Ti3TaTl2C2 (space group P3m1) (at 4.5 GPa) was studied in MS0, where its density of states within about 0.2 eV of the Fermi level equals 0.343 states/eV per atom.
Within SCAN, TiC (space group P-6m2) (on the lattice of MoC) is found to have a density of states within about 0.2 eV of the Fermi level of 0.172 states/eV per atom.
Within HSE06 hybrid DFT, NiAl3 (space group P63/mmc) (on the lattice of IrAl3) is found to have a density of states within about 0.2 eV of the Fermi level of 0.359 states/eV per atom.
Within MS1, monoclinic Fe3Cu2Co2 (space group C2/m, #12) (on the lattice of Ru3Cu2Co2) is found to have a density of states within about 0.2 eV of the Fermi level of 0.682 states/eV per atom, a spin polarisation near the Fermi level of -58.00 % and a largest spin moment on one atom of 2.827 μB.
hexagonal Hf2TeSe (space group P-6m2, #187) was studied in HSE06 hybrid DFT, where its density of states within about 0.2 eV of the Fermi level equals 0.224 states/eV per atom and its mean Fermi velocity equals 5.462 10⁵ m/s.
tetragonal Sc5Pt4Sn (space group P4/mmm, #123) (+1.6% uniaxial strain along [100]) was studied in MVS, where its density of states within about 0.2 eV of the Fermi level equals 0.601 states/eV per atom.
orthorhombic Ru3NiAl4 (space group Cmmm, #65) (+1.6% uniaxial strain along [001], other dimensions held) was studied in mBEEF, where its density of states within about 0.2 eV of the Fermi level equals 0.453 states/eV per atom.
Within rVV10, tetragonal PuRh2Si2 (space group I4/mmm, #139) (+2% biaxial strain in the (100) plane) (remark: not the ground state) is found to have a density of states within about 0.2 eV of the Fermi level of 1.159 states/eV per atom, a spin polarisation near the Fermi level of 61.67 % and a largest spin moment on one atom of 5.038 μB.
Within r2SCAN+SOC, hexagonal SrAuAs (space group P-6m2, #187) (+2.4% biaxial strain in the (0001) plane) is found to have a density of states within about 0.2 eV of the Fermi level of 0.138 states/eV per atom.
Within rMGGAC, cubic Ag2IrBr6 (space group Fm-3m, #225) (on the lattice of K2IrBr6) is found to have a density of states within about 0.2 eV of the Fermi level of 0.901 states/eV per atom.
tetragonal ZrAgGe (space group I4/mmm, #139) was studied in OFR2, where its density of states within about 0.2 eV of the Fermi level equals 0.279 states/eV per atom.
trigonal Ge2HgS2Te (space group P-3m1, #164) (at 4.5 GPa) was studied in TM, where its density of states within about 0.2 eV of the Fermi level equals 0.178 states/eV per atom.
Within DFT (PBEsol), orthorhombic Ti3Co2RuSi3 (space group Amm2, #38) (remark: doubtful: the average over energy may be far from the value at the Fermi level itself, and can even change the other way) is found to have a density of states within about 0.2 eV of the Fermi level of 0.624 states/eV per atom.
Within vdW-DF-cx, Hf2Mn2Zn (space group Immm) is found to have a density of states within about 0.2 eV of the Fermi level of 1.087 states/eV per atom.
Y3AgO (space group P4/mbm) (on the lattice of Y3CuO) was studied in LAK, where its density of states within about 0.2 eV of the Fermi level equals 0.613 states/eV per atom.
orthorhombic Ti5Al (space group Cmmm, #65) (-1.6% biaxial strain in the (001) plane) was studied in v2-sregTM (remark: doubtful: the average over energy may be far from the value at the Fermi level itself, and can even change the other way), where its density of states within about 0.2 eV of the Fermi level equals 1.258 states/eV per atom.
Within SCAN, Nb6GaBi (space group Pm-3) (remark: doubtful: the average over energy may be far from the value at the Fermi level itself, and can even change the other way) is found to have a density of states within about 0.2 eV of the Fermi level of 1.335 states/eV per atom.
cubic TaNi3 (space group Pm-3m, #221) (on the lattice of TaRh3) was studied in DFT-LDA, where its density of states within about 0.2 eV of the Fermi level equals 2.309 states/eV per atom, its mean Fermi velocity equals 1.065 10⁵ m/s and its largest spin moment on one atom equals 0.000 μB.
MnFeCo3Ni3 (space group P4mm) was studied in optB88-vdW, where its density of states within about 0.2 eV of the Fermi level equals 1.248 states/eV per atom, its spin polarisation near the Fermi level equals 2.13 % and its largest spin moment on one atom equals 2.598 μB.
Within DFT-LDA, hexagonal Ta2SC (space group P63/mmc, #194) is found to have a density of states within about 0.2 eV of the Fermi level of 0.408 states/eV per atom.
monoclinic IrCu4Al5 (space group C2/m, #12) was studied in HSE06 hybrid DFT, where its density of states within about 0.2 eV of the Fermi level equals 0.228 states/eV per atom.
tetragonal Pt3AgCd2 (space group P4/mmm, #123) was studied in DFT (PBEsol), where its density of states within about 0.2 eV of the Fermi level equals 0.332 states/eV per atom, its shear modulus (Hill average) equals 55.66 GPa, its Young's modulus (Hill average) equals 151.1 GPa, its elastic constant C11 equals 268.3 GPa, its elastic constant C12 equals 103.7 GPa and its elastic constant C13 equals 157.8 GPa.
Within DFT (PBEsol), orthorhombic Gd3In3Si (space group Imm2, #44) (remark: doubtful: the average over energy may be far from the value at the Fermi level itself, and can even change the other way) is found to have a density of states within about 0.2 eV of the Fermi level of 0.720 states/eV per atom.
tetragonal TiNbN (space group P4/nmm, #129) (on the lattice of ZrNbN) was studied in r2SCAN meta-GGA, where its density of states within about 0.2 eV of the Fermi level equals 0.522 states/eV per atom, its shear modulus (Hill average) equals 62.47 GPa, its Young's modulus (Hill average) equals 160.0 GPa, its elastic constant C11 equals 188.0 GPa, its elastic constant C12 equals 41.03 GPa and its elastic constant C13 equals 104.5 GPa.